Computed values

When TiInN2 in R-3m (gap: HSE06) is calculated with Meep, on PBEsol, the mask's best-focus shift between two pitches is 5.8 nm and the dense-line contrast of the mask is 94.4 %.
When In5Te6 in C2/m (gap: HSE06) is calculated with Meep, on r2SCAN+rVV10, the mask's best-focus shift between two pitches is 9.6 nm and the dense-line contrast of the mask is 95.1 %.
When Ru3Sc3Pa in R3m (gap: HSE06) is calculated with Meep, on r2SCAN, the mask's best-focus shift between two pitches is 10.7 nm and the dense-line contrast of the mask is 92.0 %.
We ran Meep, on r2SCAN on AlZrAu2 in Fm-3m (gap: HSE06) and found that its mask's best-focus shift between two pitches is 6.4 nm and its dense-line contrast of the mask is 94.9 %.
We ran Meep, on r2SCAN+rVV10 on Tl2CoLa6 in Amm2 (gap: HSE06) and found that its mask's best-focus shift between two pitches is 13.5 nm and its dense-line contrast of the mask is 92.9 %.
When Ti2HfN4 in Cmcm (gap: HSE06) is calculated with Meep, on r2SCAN, the mask's best-focus shift between two pitches is 6.5 nm and the dense-line contrast of the mask is 98.7 %.
We ran Meep, on PBEsol on PbPd2O4 in I41/a (gap: HSE06) and found that its mask's best-focus shift between two pitches is 6.0 nm and its dense-line contrast of the mask is 98.4 %.
When Ga2RhLa in Cmmm (gap: HSE06) is calculated with Meep, on PBEsol, the mask's best-focus shift between two pitches is 8.7 nm and the dense-line contrast of the mask is 93.7 %.
When AlPrGe in I4_1md (gap: HSE06) is calculated with an index that was given by hand (remark: with an index that was given by hand), the mask's best-focus shift between two pitches is 14.9 nm, the thickness for OD 3 at 193 nm is 68 nm, the dense-line contrast of the mask is 93.8 %, the optical constant n of the film at a wavelength of 193 nm is 0.90 and the imaginary part of the film's refractive index at 193 nm is 1.67.
We ran Meep, on PBEsol on Ru3Hf2Y in P4/mmm (gap: HSE06) and found that its mask's best-focus shift between two pitches is 7.7 nm and its dense-line contrast of the mask is 92.7 %.
We ran Meep, on r2SCAN+D4 on As8Se3 in R-3m (gap: HSE06) and found that its mask's best-focus shift between two pitches is 15.6 nm and its dense-line contrast of the mask is 92.3 %.
When BaSrNi2O6 in P-6m2 (gap: own) is calculated with Meep, on r2SCAN, the mask's best-focus shift between two pitches is 6.5 nm and the dense-line contrast of the mask is 99.6 %.
We ran Meep, on PBEsol on C49 titanium disilicide in Cmcm (gap: HSE06) and found that its mask's best-focus shift between two pitches is 9.8 nm and its dense-line contrast of the mask is 90.8 %.
We ran an index that was given by hand on Y4AsTe3 in Cmmm (gap: HSE06) (remark: with an index that was given by hand) and found that its mask's best-focus shift between two pitches is 10.2 nm, its thickness for OD 3 at 193 nm is 58 nm, its dense-line contrast of the mask is 93.8 %, its optical constant n of the film at a wavelength of 193 nm is 1.30 and its imaginary part of the film's refractive index at 193 nm is 1.90.
We ran Meep, on r2SCAN on Au2PtLu in Pmmn (gap: HSE06) and found that its mask's best-focus shift between two pitches is 7.8 nm and its dense-line contrast of the mask is 94.9 %.
We ran Meep, on r2SCAN on Mg4BaSi3 in P4/mmm (gap: HSE06) and found that its mask's best-focus shift between two pitches is 17.2 nm and its dense-line contrast of the mask is 93.5 %.